First-principles data

| Crystal | Symmetry | System | Theory | Calculated smallest direct gap [eV] |
|---|---|---|---|---|
| PbSeSn4Te4 | #107 | (110) surface, 9.6 Å film | DFT-PBE | 0.522 |
| AsCl2PSn2 | #6 | freestanding sheet, 1 layer | HSE06+D3(BJ)-ATM | 2.420 |